{"compound": "amorphous SiO₂ surface carrying 4.1 × 10¹⁴ OH/cm²", "system": "band of the antisymmetric C-H stretch of CH3 bonded to N (mixed with the antisymmetric C-H stretch of CH3 bonded to Si; the lower in wavenumber of 2 such; one mode per cell) at the reacting site before the step O-H* + O-SiMe2(NMe2)* → (O)2SiMe2* + HNMe2 (earlier: SiMe2(NMe2)2 binds at O-H and loses NMe2 as HNMe2), slab model with a cell area of 1.5 nm²", "method": "r2SCAN+rVV10", "remark": "one small patch, and a learned potential made the glass", "mean length of the stretching bonds [Å]": 1.093, "Cartesian force constant between the bond's two atoms (along the bond) [eV/Å²]": 29.7, "share of the named motion in the band [%]": 70}